Computed values

Compound & System & Method & Remark & log10 of the forward rate constant from the adsorbed state (s⁻¹) at 250 °C \\
\hline
amorphous SiO2 with 4.1 OH per nm² & reaction O-H* + Hf(NMe2)4 → O-Hf(NMe2)3* + HNMe2 (Hf(NMe2)4 = tetrakis(dimethylamido)hafnium) at a full inhibitor layer of acetic acid (bound by AcOH + OH* → C2H3O2* + H2O; 3.4 per nm²), 1.45 nm² cell, gas at 10 Pa & transition-state theory on rev-vdW-DF2//r2SCAN+rVV10 & not checked against measurements; from a constrained structure, not a true saddle; one patch of a glass that a learned potential made; the slab has a lower form; with estimated vibrations & 2.2 \\
β-Si3N4(0001) with mixed OH/NH termination (6.0 and 6.0 groups per nm², respectively) & reaction O-H* + MoO2(acac)2 → O-MoO(OH)(acac)2* (MoO2(acac)2 = bis(acetylacetonato)dioxomolybdenum), 10 Pa gas pressure, 1.50 nm² cell & transition-state theory on ωB97M-V//r2SCAN+rVV10 & r2SCAN+rVV10 missed its lab check on sticking probabilities; a higher saddle may lie on the way; an unconfirmed saddle; from a constrained structure, not a true saddle; the slab has a lower form; with estimated vibrations & -1.3 \\